Computed values

crystal, space group, system, theory, calculated VBM–CBM gap [eV], observed
KCO2H, Cmcm, "(100) surface, 8.8 Å film", hybrid DFT (HSE06), 6.30, -
NbIr, -, "(001) slab, thickness ~10 Å, Hf replacing the outermost Nb atoms", hybrid DFT (HSE06), 0.00, -
trigonal HgSnSe, "P3m1, trigonal", "(11-20) facet, film thickness 6.2 Å", DFT (r2SCAN), 1.21, -
orthorhombic Se (selenium), "Cmcm, orthorhombic", -, hybrid DFT (HSE06), 0.00, "Se (hexagonal, P3121): band gap = 1.77 eV"
tetragonal Ta3W4Cr, "P4/mmm, tetragonal", "(110) facet, film thickness 4.5 Å", hybrid DFT (HSE06), 0.00, -
rhombohedral LiNaPb2Br6, "R3, rhombohedral", -, rev-vdW-DF2, 3.08, -
tetragonal Ba2InO3Cl, "P4/nmm, tetragonal", -, HISS, 4.17, -
tetragonal Ir2CuO6, "P42/mnm, tetragonal", -, HISS, 0.00, -
trigonal GaAl3P3As, "P3m1, trigonal", "(11-20) facet, film thickness 7.8 Å", hybrid DFT (HSE06), 2.55, -
orthorhombic Ba2Se3, "Cmc21, orthorhombic", "(010) facet, film thickness 4.4 Å", HSE12, 3.17, -
Al2Si2O7, -, "(010) film, about 12 Å thick (on the ordered crystal's own axes), with Sc for the outermost Al", HSEsol, 5.52, -
trigonal Hf3TiAs4, "P3m1, trigonal", "(11-20) facet, film thickness 5.6 Å", hybrid DFT (HSE06), 0.00, -
orthorhombic Ir2S3 (iridium(III) sulfide), "Pbcn, orthorhombic", "(010) facet, film thickness 6.0 Å", vdW-DF2, 0.00, -
cubic CuGaGe, "F-43m, cubic", "(110) facet, film thickness 4.1 Å", DFT (r2SCAN), 0.00, -
BiTe2, C2/m, "sheet, 3 layers", HISS, 1.06, -
tetragonal Nb6MoCr, "I4/mmm, tetragonal", "(100) facet, film thickness 11.3 Å", DFT-PBEsol, 0.00, -